Computed values

Compound  Case  Functional  Remark  Log10 of an upper bound on the high-pressure rate constant in s⁻¹ (200 °C)  Log10 of an upper bound on the high-pressure rate constant in s⁻¹ (300 °C)  Log10 of an upper bound on the high-pressure rate constant in s⁻¹ (400 °C)
gas-phase reaction SbHMe2 → SbMe2 + H  -  a collision-limit estimate on PBE0-D3(BJ)  not checked against measurements  -13.2  -8.1  -4.4
gas-phase reaction Ir(Me-amd)(chd) → Ir(chd) + Me-amd  Me-amd: N,N'-dimethylacetamidinato, chd: 1,3-cyclohexadiene  a collision-limit estimate on r²SCAN-D4//PBE0-D3(BJ)  not checked against measurements  -29.4  -20.6  -14.5
the gas-phase reaction [Sc(SiH3)3]2 → 2 Sc(SiH3)3  -  a collision-limit estimate on ωB97M(2)//PBE0-D3(BJ)  not checked against measurements  -16.8  -9.8  -5.0
gas-phase reaction NHF2 → NF2 + H  -  a collision-limit estimate on ωB97M-V//PBE0-D3(BJ)  not checked against measurements  -17.5  -11.5  -7.3
the gas-phase reaction SiH3(NHtBu) → SiH3 + NHtBu  -  a collision-limit estimate on ωB97M(2)//PBE0-D3(BJ)  not checked against measurements  -26.2  -18.3  -12.8
gas-phase reaction CoCp(CO)(NCMe) → CoCp(NCMe) + CO  NCMe: acetonitrile  a collision-limit estimate on ωB97M-V//PBE0-D3(BJ)  not checked against measurements; unsure, as CCSD(T) disagrees; a ground state's spin is unsure  8.9  10.6  11.8
the gas-phase reaction Al2Cl6 → 2 AlCl3  -  a collision-limit estimate on ωB97M-V//PBE0-D3(BJ)  not checked against measurements  4.1  6.7  8.4
gas-phase reaction SiH3(NsBu2) → SiH2(NsBu2) + H  -  a collision-limit estimate on PBE0-D3(BJ)  not checked against measurements  -22.0  -15.2  -10.4
gas-phase reaction SbCl2(NH2) → SbCl2 + NH2  -  a collision-limit estimate on ωB97M-V//PBE0-D3(BJ)  not checked against measurements  -13.3  -7.9  -4.1
gas-phase reaction SnMe2(OMe)2 → SnMe2(OMe) + OMe  -  a collision-limit estimate on ωB97M(2)//PBE0-D3(BJ)  not checked against measurements  -18.8  -12.2  -7.5
gas-phase reaction BiMe → Bi + Me  -  a collision-limit estimate on r²SCAN-D4//PBE0-D3(BJ)  not checked against measurements  -1.4  1.6  3.7
the gas-phase reaction ReI2 → ReI + I  -  a collision-limit estimate on CCSD(T)//PBE0-D3(BJ)  not checked against measurements; a ground state's spin is unsure  -18.6  -12.4  -8.1